Formula & Space group & Method & Shear modulus [GPa] & Young's modulus [GPa] & Poisson ratio & Density [g/cm³] & Hydrostatic bulk modulus [GPa] & Universal anisotropy index & measured \\
\hline
tetragonal AgZr4 & I4/mmm, no. 139 & r2SCAN meta-GGA & 40.5 & 107 & 0.32 & 7.15 & 98.2 & 1.0 & - \\
orthorhombic Al3Ti5 & Cmmm, no. 65 & r2SCAN meta-GGA & 64.9 & 162 & 0.25 & 4.06 & 107 & 1.8 & - \\
C15 HfNi2 & Fd-3m, no. 227 & r2SCAN meta-GGA & 94.8 & 245 & 0.29 & 12.2 & 195 & 0.03 & - \\
tetragonal GaIr4Zn2Zr & P4/mmm, no. 123 & r2SCAN meta-GGA & 95.7 & 252 & 0.32 & 15.1 & 231 & 0.40 & - \\
rhombohedral Ag2AuGaY4 & R-3m, no. 166 & r2SCAN meta-GGA & 30.1 & 80.1 & 0.33 & 7.44 & 77.8 & 0.43 & - \\
tetragonal Ag2O8Sr5 & I4/mmm, no. 139 & r2SCAN meta-GGA & 39.9 & 106 & 0.32 & 5.78 & 98.5 & 2.9 & - \\
tetragonal NbRh5Zn2 & I4/mmm, no. 139 & r2SCAN meta-GGA & 111 & 285 & 0.29 & 11 & 227 & 0.80 & - \\
orthorhombic FO2Sb & Pnna, no. 52 & r2SCAN meta-GGA & 28.7 & 74.5 & 0.30 & 5.10 & 50.9 & 3.2 & - \\
K2MgCr2O8·2H2O & P-1 & r2SCAN meta-GGA & 20.4 & 52.7 & 0.29 & 2.65 & 39.8 & 1.4 & density = 2.59 g/cm³ (triclinic) \\
hexagonal CuTa2Zn3 & P6_3/mmc, no. 194 & r2SCAN meta-GGA & 92.9 & 237 & 0.27 & 12.1 & 174 & 0.02 & - \\
RbCrUO6(OH)·H2O & P21/c & r2SCAN meta-GGA & 10.4 & 26.4 & 0.27 & 4.14 & 17.8 & 2.4 & - \\
rhombohedral Ba3Cu2Pt7 & R-3m, no. 166 & r2SCAN meta-GGA & 47.4 & 126 & 0.33 & 13.4 & 124 & 0.08 & - \\